Computed values

Compound	Symmetry	System	Functional	Remark	Result	expt.
(001)-oriented alpha-NiMoO₄ surface	-	terminated by 2 O, with Ni, 2 O (out of 3 O) and 2 Mo beneath, from the bulk band edges	r2SCAN+U	-	electron affinity 4.34 eV	-
tetragonal Ag₂InGaTe₄	I4̄	interstitial H atom, in the growth limit that most favours this defect	r2SCAN+rVV10 with HSE06 band edges	-	formation energy with Fermi level at valence band top (charge +1) 1.20 eV; formation energy with Fermi level at valence band top (charge -1) 2.49 eV	-
tetragonal BaZnAsF	P4/nmm	F vacancy defect	DD-RSH-CAM	-	transition level above valence band (+1/0) 1.44 eV; transition level below conduction band (+1/0) 0.01 eV	-
orthorhombic LaCuHf₂N₄	Cmcm	antisite Hf on the Cu sublattice	r2SCAN with HSE06 band edges	further charges may be stable	transition level above valence band (+3/+2) 0.97 eV; transition level below conduction band (+3/+2) 0.03 eV; transition level above valence band (+2/+1) 0.99 eV; transition level below conduction band (+2/+1) 0.01 eV; transition level above valence band (+1/0) 1.00 eV; transition level below conduction band (+1/0) 0.00 eV	-
CrN2	P63/mmc	(10-10) surface, ending in Cr over 4 N, from the bulk band edges	DFT (r2SCAN)	-	electron affinity 3.51 eV	-
rosiaite-type CaSb₂O₆	-	substitutional Cl on the O site, in the growth limit that most favours this defect	r2SCAN with HSE06 band edges	further charges may be stable	formation energy with Fermi level in mid gap 1.16 eV	-
beta-SiC	-	substitutional As on the Si site	r2SCAN with HSE06 band edges	further charges may be stable	transition level below conduction band (+1/0) 0.04 eV	SiC (4H, P63mc): defect level below the conduction band 127 meV (for As, donor, cubic site)
(100)-oriented monoclinic Y₂Sc₃Rh₂ surface	C2/m	terminated by half a plane of Sc, with Sc and YRh beneath	DFT (r2SCAN)	-	surface energy 1.08 J/m²	-
(0001)-oriented trigonal HgAs₂ surface	P3̄m1	terminated by half a plane of Hg, with As beneath	r2SCAN+rVV10	-	cleavage energy 45.2 meV/Å²; tensile surface stress averaged over directions -0.1 N/m	-
(010)-oriented orthorhombic Nb₄V₂Si₅ surface	Ibam	terminated by half a plane of Si, with NbSi beneath	DFT (r2SCAN)	-	work function 4.29 eV	-
triclinic SrSc₂(SeO₃)₄	P1̄	antisite Sc on the Sr sublattice, in the growth limit that most favours this defect	r2SCAN with HSE06 band edges	-	formation energy with Fermi level in mid gap 2.29 eV	-
CoF2	Fm-3m	(111) surface, ending in F over Co, from the bulk band edges	hybrid DFT (HSE06)	-	electron affinity 2.55 eV	-
monoclinic Mn₂O(BO₃)	P2₁/c	(121̄)-oriented surface, O-terminated, with O, O and 2 O beneath, from the bulk band edges	hybrid DFT (HSE06)	-	electron affinity 3.38 eV	-
zinc-blende InP	F-43m	Mg on In's site next to Mg on In's site	hybrid DFT (HSE06)	the host may rearrange around Mg_In–Mg_In(0)	transition level above valence band (0/-2) 0.10 eV; transition level below conduction band (0/-2) 1.25 eV	-
tetragonal AgZn₂GaSe₄	I4̄2m	antisite Zn on the Ag sublattice	r2SCAN with HSE06 band edges	-	transition level above valence band (+1/0) 1.82 eV; transition level below conduction band (+1/0) 0.02 eV	-
ZnSnAsP	I212121	interstitial H	hybrid DFT (HSE06)	further charges may be stable	transition level above valence band (+1/-1) 1.08 eV; transition level below conduction band (+1/-1) 0.06 eV	-
trigonal InSiO₃	P3̄1m	interstitial H atom	DD-RSH-CAM	-	transition level above valence band (+1/-1) 4.23 eV; transition level below conduction band (+1/-1) 1.55 eV	-
Tb3CuSiSe7	P63	F on Se's site, site 6c at 0.1 0.58 0.74	hybrid DFT (HSE06)	4f levels left out	transition level above valence band (+1/-1) 1.81 eV; transition level below conduction band (+1/-1) 0.54 eV	-
InGaO₃ II	-	substitutional F on the O site, 4f position, fractional coordinates 1/3, 2/3, 0.09	r2SCAN with HSE06 band edges	-	transition level above valence band (+1/0) 3.25 eV; transition level below conduction band (+1/0) 0.02 eV	-
beta-Zn2P2O7	C2/m	In on Zn's site, in the growth that favours it most	r2SCAN with HSE06 band edges	-	formation energy with Fermi level in mid gap 0.00 eV	-
cubic ScCu₄In	F4̄3m	neutral Sc vacancy defect, Sc-rich limit	DFT (r2SCAN)	-	defect formation energy 2.73 eV	-
(010)-oriented monoclinic Hg₂CdS₃ surface	Cc	HgCdS₂-terminated, with HgCdS₂ beneath, from the bulk band edges	r2SCAN+rVV10	-	electron affinity 5.67 eV	-
(010)-oriented orthorhombic Ru₇IrO₁₆ surface	Immm	terminated by 4 O, with Ru₇IrO₈ beneath	DFT (r2SCAN)	-	work function 5.66 eV	-
(101̄0)-oriented trigonal La₂O₂Se surface	P3̄m1	terminated by half a plane of Se, with LaO beneath	DFT (r2SCAN)	-	surface energy 0.94 J/m²	-